Simulation summary

Task: estimate the r²SCAN result for Ba₂Te₂SeS [P1, #1] (-2.4% biaxial strain in the (001) plane).
Answer: average volume per atom 36 Å³/atom